Computed values

[hybrid DFT (HSE06)] tetragonal AlAu2LaZn [I-4m2, #119], (100) surface plane, 6.3-Å-thick slab: near-Fermi-level density of states (DOS, window half-width ≈ 0.2 eV) = 0.536 states/eV per atom
[DFT (PBEsol)] CaHf4Zn5 [P4/mmm]: near-Fermi-level density of states (DOS, window half-width ≈ 0.2 eV) = 0.431 states/eV per atom
[HISS+SOC] Heusler InPd2Ti: near-Fermi-level density of states (DOS, window half-width ≈ 0.2 eV) = 0.580 states/eV per atom, ⟨v_F⟩ = 4.307 10⁵ m/s
[TASK] tetragonal Ag3MnS4 [I-42m, #121], (100) surface plane, 14.0-Å-thick slab: near-Fermi-level density of states (DOS, window half-width ≈ 0.2 eV) = 0.366 states/eV per atom, spin polarization near E_F = 84.50 %, maximum atom-resolved spin moment = 3.439 μ_B
[DFT (PBEsol)] MgPdGa, (10-10) film, about 8 Å thick (on the ordered crystal's own axes), with In for the outermost Ga: near-Fermi-level density of states (DOS, window half-width ≈ 0.2 eV) = 0.437 states/eV per atom
[hybrid DFT (HSE06)] tetragonal Al4NiRh2Ru [P4mm, #99], (110) surface plane, 8.4-Å-thick slab: near-Fermi-level density of states (DOS, window half-width ≈ 0.2 eV) = 0.271 states/eV per atom
[hybrid DFT (HSE06)] tetragonal MoSbTi2 [P4/mmm, #123]: near-Fermi-level density of states (DOS, window half-width ≈ 0.2 eV) = 0.505 states/eV per atom, ⟨v_F⟩ = 4.803 10⁵ m/s
[DFT (r2SCAN)] Y3AsS2 [P-3m1], (11-20) surface, 7.9 Å film: near-Fermi-level density of states (DOS, window half-width ≈ 0.2 eV) = 0.517 states/eV per atom
[rev-vdW-DF2] TaCuZn2 [P4mm]: near-Fermi-level density of states (DOS, window half-width ≈ 0.2 eV) = 0.408 states/eV per atom, ⟨v_F⟩ = 6.385 10⁵ m/s
[r2SCAN+SOC] tetragonal MgRh2Zn2 [P4/mbm, #127], (100) surface plane, 6.9-Å-thick slab: near-Fermi-level density of states (DOS, window half-width ≈ 0.2 eV) = 0.464 states/eV per atom
[DFT (PBEsol)] trigonal MgPt2Si2Sr [P-3m1, #164], (10-10) surface plane, 11.0-Å-thick slab (remark: doubtful): near-Fermi-level density of states (DOS, window half-width ≈ 0.2 eV) = 0.499 states/eV per atom
[DFT (r2SCAN)] Ta2WMoP4 [P-6m2], (11-20) surface, 6.5 Å film: near-Fermi-level density of states (DOS, window half-width ≈ 0.2 eV) = 0.871 states/eV per atom
[DFT (PBEsol)] CGaTi2 MAX phase [P63/mmc, #194], (10-10) surface plane, 13.2-Å-thick slab: near-Fermi-level density of states (DOS, window half-width ≈ 0.2 eV) = 0.539 states/eV per atom
[DFT-LDA] tetragonal CuSb2Sn [I-42d, #122], (110) surface plane, 4.3-Å-thick slab (remark: doubtful): near-Fermi-level density of states (DOS, window half-width ≈ 0.2 eV) = 0.749 states/eV per atom
[DFT (r2SCAN)] rhombohedral Ag2Ca4GaIn [R-3m, #166]: near-Fermi-level density of states (DOS, window half-width ≈ 0.2 eV) = 0.593 states/eV per atom
[DFT (r2SCAN)] tetragonal Cr4V5 [I4/mmm, #139], (110) surface plane, 12.3-Å-thick slab: near-Fermi-level density of states (DOS, window half-width ≈ 0.2 eV) = 1.012 states/eV per atom
[vdW-DF2] NbCoGe [Pnma], (010) surface, 7.4 Å film: near-Fermi-level density of states (DOS, window half-width ≈ 0.2 eV) = 1.050 states/eV per atom
[optB86b-vdW] tetragonal Al2CuLaNi [P4/nmm, #129], (100) surface plane, 8.4-Å-thick slab: near-Fermi-level density of states (DOS, window half-width ≈ 0.2 eV) = 0.723 states/eV per atom
[DFT (PBEsol)] orthorhombic Cr2GaSe8V2 [Imm2, #44], (110) surface plane, 10.1-Å-thick slab: near-Fermi-level density of states (DOS, window half-width ≈ 0.2 eV) = 0.423 states/eV per atom, spin polarization near E_F = -27.67 %, maximum atom-resolved spin moment = 2.359 μ_B
[DFT (r2SCAN)] orthorhombic CuSiZr [Pnma, #62], (001) surface plane, 10.8-Å-thick slab: near-Fermi-level density of states (DOS, window half-width ≈ 0.2 eV) = 0.605 states/eV per atom
[HISS+SOC] orthorhombic CuLa2Pd2 [Immm, #71], (100) surface plane, 9.1-Å-thick slab: near-Fermi-level density of states (DOS, window half-width ≈ 0.2 eV) = 0.641 states/eV per atom
[hybrid DFT (HSE06)] monoclinic AgMnSnTe3 [P21/m, #11], (001) surface plane, 9.3-Å-thick slab: near-Fermi-level density of states (DOS, window half-width ≈ 0.2 eV) = 0.173 states/eV per atom, spin polarization near E_F = 97.44 %, maximum atom-resolved spin moment = 4.368 μ_B
[r2SCAN+rVV10] tetragonal MnMoNbTa [P4mm, #99], (110) surface plane, 6.6-Å-thick slab (remark: doubtful: the cells may be in different spin or electronic states, so their differences needn't come from the stated change): near-Fermi-level density of states (DOS, window half-width ≈ 0.2 eV) = 0.799 states/eV per atom
[DFT (r2SCAN)] CuAlGe [F-43m]: near-Fermi-level density of states (DOS, window half-width ≈ 0.2 eV) = 0.235 states/eV per atom, ⟨v_F⟩ = 10.04 10⁵ m/s